DFT-LDA gives a bilayer of GaSe-type GaInS2 (S-Ga-In-S from the bottom) on PtSe2 in AbC CbbC stacking (registry given bottom first, anions in caps, strained to a shared lattice constant a) (remark: not checked against measurements) an energy relative to AbC AccA stacking of 81.96 meV per unit cell, an interlayer gap Δz between the interfacial atomic planes of 3.729 Å and an electrostatic potential jump from the vacuum below to the vacuum above of -307.2 mV.